Simulation summary

We ran r²SCAN+rVV10 on a short-circuited TiN(111)/HfO2(100)/TiN(111) heterostructure with N-terminated TiN and with HfO2 in the tetragonal P42/nmc phase (8 cation planes thick, clamped to the polar phase's lattice, pseudocubic indices, fourfold axis in the plane along the polar phase's long axis, rock-salt TiN strained to fit the film, abrupt single-domain model, at the wider of its two interfaces) (remark: not checked against measurements; an electrode reconstructed; the film reconstructed here) and found that its distance between the film's outermost cation plane and the first electrode plane is 3.24 Å, its buckling of the interfacial electrode plane is 0.30 Å, its net charge of the nearer electrode half by Bader partitioning, normalised to interface area is 0.46 e/nm², its average net charge on the film's outermost oxygen atoms from Bader analysis is -1.29 e and its Δz_max of the film's O beyond its outermost cations is 0.91 Å.